r2SCAN+D3(BJ) run on Ba4RhAsBrCl (P2/m), +2% uniaxial strain along [010] finished: atomic volume = 35.5 Å3/atom